{"formula": "Al3S2", "sg": "R-3m", "xc": "MACE-MPA-0 (machine-learned potential)", "elastic constant C44 [GPa]": 24.24, "Poisson's ratio (Hill average)": 0.195}
{"formula": "Ti6SnBi2", "sg": "P-62m", "case": "constrained to the Zr6SnBi2 lattice", "xc": "PET-OMat-S (machine-learned potential)", "elastic constant C11 [GPa]": 2.74, "elastic constant C12 [GPa]": 74.81, "elastic constant C13 [GPa]": 27.47, "elastic constant C33 [GPa]": 37.37, "elastic constant C44 [GPa]": 16.40}